In2GaSbAs2 [No. 44] by r2SCAN meta-GGA -> ΔEf -0.3 eV/atom
Sr2TiPbO6 [No. 225] by HSE06 hybrid DFT (remark: doubtful: it includes the strain energy of another functional's geometry) -> ΔEf -2.4 eV/atom
CsBiS2 [No. 166] by MACE-MPA-0 (machine-learned potential) -> ΔEf -0.8 eV/atom
ZnSnSbP [No. 9] by DFT-LDA -> ΔEf -0.1 eV/atom
Ta4AuC2S [No. 187] by r2SCAN meta-GGA -> ΔEf -0.7 eV/atom
Ni5Cu [No. 123] by r2SCAN meta-GGA -> ΔEf 0.0 eV/atom
Zr2P2O [No. 12] by MACE-MPA-0 (machine-learned potential) -> ΔEf -1.7 eV/atom
AlPO3Se [P1] by r²SCAN+rVV10 -> ΔEf -2.2 eV/atom
Al3B2As5 [No. 44] by PET-MAD-S 1.6 (machine-learned potential) -> ΔEf -0.2 eV/atom
Mg4NbPN6 [Cm] by r2SCAN meta-GGA -> ΔEf -1.1 eV/atom
Rb2AuH5 [No. 107] by SevenNet-0+D3(BJ) (machine-learned potential) (remark: doubtful: it relaxed to a cell whose proportions differ from the given one's by over 8%) -> ΔEf -0.2 eV/atom
LaYGaIn [No. 216] by DFT-LDA -> ΔEf -0.6 eV/atom